{"formula": "NH2-terminated α-cristobalite SiO2(101) (4.9 NH2/nm²)", "case": "band of the N-H stretch of weakly hydrogen-bonded NH2 bonded to Hf and Si (the lower in wavenumber of 2 such; one mode per cell) at the reacting site after the step N-H* + Hf(NEtMe)4 → N-Hf(NEtMe)3* + HNEtMe, A_cell = 1.6 nm²", "xc": "r2SCAN+rVV10", "remark": "such values missed their lab check in r2SCAN+rVV10; one of several forms of this termination; the product may have lower forms; rough for a hydrogen-bonded group", "fundamental frequency in the Morse oscillator model [cm-1]": 3140}